Calculated properties

| Compound | Space group | Case | Method | Near-Fermi-level density of states (DOS, window half-width ≈ 0.2 eV) [states/eV per atom] |
|---|---|---|---|---|
| Ti₃Nb₃Pb₂ | R32 | keeping the Ti₃Nb₃Pt₂ lattice | MS0 | 1.262 |